Computed values

Mg₄SeTe₃ (No. 160) by DFT (PBEsol) → electron band mass 0.19 m_e
rhodium dioxide, free-standing 2D crystal, at the lattice parameters of PtO₂ by DFT (PBE) → average DOS within approximately ±0.2 eV of the Fermi level 0.992 states/eV per atom
Ta3Nb2C5 (C2/m), +1.2% biaxial strain in the (010) plane by PET-OMat-S (machine-learned potential) → volume per atom 11.5 A^3/atom
RhCuAl (No. 156) by DFT (PBE) (remark: doubtful: it includes the strain energy of another functional's geometry) → ΔE_f -0.27 eV atom⁻¹
Zr₂NO (No. 166) by revTPSS (remark: doubtful: it includes the strain energy of another functional's geometry) → ΔE_f -2.20 eV atom⁻¹
SnTiC₂ (No. 166), ε_biax = -2.4% in the (0001) plane by DFT (PBE) → average DOS within approximately ±0.2 eV of the Fermi level 0.250 states/eV per atom, mean magnitude of the group velocity on the Fermi surface 5.314 10⁵ m/s, energy difference ΔE with respect to the unstrained lattice 19.54 meV per atom, avg. in-plane stress (+ = tension) -10.98 GPa
PtPb₄ (No. 125) by DFT (PBEsol) → average DOS within approximately ±0.2 eV of the Fermi level 0.500 states/eV per atom
Ir₃Ni₅Ge₂Si₆ (No. 6), ε_biax = -1% in the (001) plane by PET-OMat-S (machine-learned potential) → volume per atom 13.5 A^3/atom
KCrSe₂ (No. 160) by DFT-LDA → largest single-site spin moment (m_max) 2.782 Bohr magnetons
Cu3Au-type Pt₃Sn, at p = 2 GPa by DFT (PBEsol) → average DOS within approximately ±0.2 eV of the Fermi level 0.299 states/eV per atom, mean magnitude of the group velocity on the Fermi surface 3.021 10⁵ m/s
In₄P₃As (No. 38) by DFT (PBEsol) (remark: doubtful: it includes the strain energy of another functional's geometry) → ΔE_f -0.19 eV atom⁻¹
D022 zirconium trialuminide by DFT-LDA → average DOS within approximately ±0.2 eV of the Fermi level 0.351 states/eV per atom, mean magnitude of the group velocity on the Fermi surface 5.835 10⁵ m/s